Within r2SCAN+rVV10, Li_Se (site 1 of 2) in rhombohedral InSe (1 in every 14 substituted) is found to have a lattice constant a of 3.973 Å, a lattice constant c of 25.30 Å, a mean distance from the doped site to its 3 nearest neighbours of 2.716 Å and a change in volume per atom of -2.419 %. Y₃Cu₂ (Cmmm) was studied in DFT (LDA) (remark: doubtful: it includes the strain energy of another functional's geometry), where its formation energy equals -0.14 eV per atom. Within hybrid DFT (HSE06), Se substituting for C (site 5 of 5) in SiC (P3m1) (1 in 20) (remark: doubtful: it includes the strain energy of another functional's geometry) is found to have a substitution energy of 3.97 eV. Ge_Al in Li₅AlS₄ (P2₁/m) (1 in every 4 substituted) was studied in hybrid DFT (HSE06) (remark: doubtful: it includes the strain energy of another functional's geometry), where its substitution energy equals 3.55 eV. La₂OS₂ (Cmc2₁) was studied in DFT (r2SCAN), where its volume equals 23.2 Å³ per atom. The (110) surface of TiVAl2 (P4/mmm) (3.8 Å film) was studied in PBEsol+SOC (remark: doubtful: it includes the strain energy of another functional's geometry), where its surface energy equals 1.88 J/m². Within PET-OMat-S (machine-learned potential), Ti₆MoW₃Rh₂ (I4mm) is found to have a formation energy of -0.28 eV per atom. Neutral Mo_Zr in ZrMoSeTe₃ (P3m1) (24-atom supercell) was studied in MGGAC, where its density of states within about 0.4 eV of the Fermi level equals 0.377 states/eV per atom. Within DFT (LDA), Cs₂AlF₅ (P4/mmm) (remark: doubtful: it includes the strain energy of another functional's geometry) is found to have a formation energy of -3.44 eV per atom. Within DFT (r2SCAN), GdV₆Sn₆ (P6/mmm) is found to have a density of states within about 0.4 eV of the Fermi level of 0.568 states/eV per atom, a spin polarisation near the Fermi level of -4.69 % and a largest spin moment on one atom of 7.170 μB. BaBeAsH (P3m1) was studied in hybrid DFT (HSE06), where its lattice constant a equals 4.110 Å, its lattice constant c equals 4.989 Å, its density equals 5.056 g/cm³, its mean distance to the nearest neighbour equals 1.950 Å and its mean distance from As to its 3 nearest neighbours equals 2.412 Å. Neutral Cu_In (site 1 of 2) in Au₁₂CuIn₃ (P4/mmm) (32-atom simulation cell, with respect to the elemental phases) was studied in DFT (r2SCAN), where its formation energy equals 0.52 eV.